Calculated properties

Crystal  Symmetry  Case  Method  Remark  Result
monoclinic ZrO2  -  complex of Ga substituting for Zr and Hf substituting for Zr (Ga_Zr–Hf_Zr)  HSE06  -  binding energy (positive if they attract) (Ga_Zr(0) + Hf_Zr(0) → Ga_Zr–Hf_Zr(0)) 0.01 eV; binding energy (positive if they attract) (Ga_Zr(-1) + Hf_Zr(0) → Ga_Zr–Hf_Zr(-1)) 0.01 eV
monoclinic HfO2  P21/c  S on O's site next to Y on Hf's site  HSE06  the host may rearrange around S_O–Y_Hf(+5); S_O–Y_Hf(+5) may not be converged; the host may rearrange around S_O(+6); S_O(+6) may not be converged; a level of S_O–Y_Hf may be missing  binding energy (positive if they attract) (S_O(+6) + Y_Hf(-1) → S_O–Y_Hf(+5)) 1.76 eV